DFT results

DFT-PBEsol run on NiAs-type NbS, (11-20) face, slab thickness = 6.5 Å finished: electron work function = 4.0 eV
hybrid DFT (HSE06) run on Nb2Mn3Al (space group P63/mmc), (10-10) surface, 8.3 Å film (remark: doubtful) finished: electron work function = 4.3 eV
DFT-PBEsol run on GaTi3 (space group Pmmn), (100) face, slab thickness = 6.9 Å finished: electron work function = 4.4 eV
HISS run on Cr4V5Zn (space group P4/mmm), (110) face, slab thickness = 4.1 Å finished: electron work function = 4.6 eV
DFT-PBEsol run on In3IrRh2, (010)-oriented slab, thickness ≈ 13 Å, indexed as {110} in the underlying cubic cell finished: electron work function = 4.7 eV
DFT (r2SCAN) run on V7Co6, (10-11) film, about 8 Å thick (remark: doubtful: the cells may be in different spin or electronic states, so their differences needn't come from the stated change) finished: electron work function = 4.5 eV
hybrid DFT (HSE06) run on C4Hf2TiW (space group R3m), (11-20) face, slab thickness = 7.9 Å finished: electron work function = 3.8 eV
DFT-PBEsol run on La6CSb2, (111) film, about 12 Å thick (on the ordered crystal's own axes) finished: electron work function = 2.9 eV
HISS run on rock-salt ThN (space group Fm-3m), (001) surface, 7.7 Å film finished: electron work function = 2.1 eV; vs lab value: ThN (Fm-3m): work function 3.1 eV
HSEsol run on Ir2VZn (space group P4/mmm), (110) face, slab thickness = 9.9 Å finished: electron work function = 5.1 eV
DFT (LDA) run on Au3Mn (space group I4/mmm), (100) face, slab thickness = 6.0 Å finished: electron work function = 4.9 eV
DFT-PBEsol run on La2S2ScTe2 (space group I4/mmm), (100) face, slab thickness = 7.2 Å finished: electron work function = 3.2 eV